Calculated properties

Formula & Symmetry & Theory & Mean electron mass [electron masses] \\
\hline
ZrSi2C3 & P63mc & DFT-PBEsol & 0.49 \\